Simulation summary

We ran HSE06+D3(BJ) on OF$_{2}$ (Pnma) (remark: doubtful: it includes the strain energy of another functional's geometry) and found that its formation energy is 0.06 eV per atom.
We ran rMS-RPBEl on PtPd$_{2}$Au (P4/mmm) and found that its formation energy is -0.05 eV per atom.
We ran GW (G₀W₀@r²SCAN) on a nanosheet of InSiTe$_{3}$ (+3% biaxial strain in its plane) and found that its computed band gap is 1.92 eV.
When Bi$_{3}$O$_{4}$I (P4/mmm) is calculated with PBEsol, the bulk modulus is 67 GPa.
We ran r2SCAN on CSi$_{4}$ (I4$_{1}$/amd) and found that its elastic Debye temperature is 738.8 K.
We ran B3LYP on CoTeBr (P2$_{1}$/m) (on the lattice of CoTeI) and found that its computed smallest direct gap is 1.994 eV.
When PdNiCuIn (Pmmm) is calculated with SevenNet-0 (machine-learned potential), the bulk modulus is 140 GPa.
We ran BEEF-vdW on SiSb$_{4}$Se$_{7}$ (P$\bar{3}$m1) (on the lattice of SiBi4Se7) and found that its shear modulus (Hill average) is 10.87 GPa, its Young's modulus (Hill average) is 26.28 GPa, its elastic constant C11 is 62.74 GPa, its elastic constant C12 is 12.38 GPa and its elastic constant C13 is 4.07 GPa.
We ran HSE06 on Li$_{3}$PdGa$_{2}$Al$_{3}$ (P$\bar{6}$2m) and found that its computed band gap is 0.00 eV.
When C$_{5}$H$_{10}$F$_{6}$N$_{2}$O$_{4}$Se$_{2}$ (P2$_{1}$/c) is calculated with SevenNet-0+D3(BJ) (machine-learned potential), the bulk modulus is 9 GPa.
When Hf$_{2}$Zr$_{2}$S$_{7}$Se (P3m1) (+2% uniaxial strain along [0001], other dimensions held) is calculated with r2SCAN, the hole mass (harmonic mean over directions) is 0.328 m_e.
We ran LDA on TaNb$_{6}$MoC$_{4}$ (P3m1) (remark: doubtful: it includes the strain energy of another functional's geometry) and found that its formation energy is -0.49 eV per atom.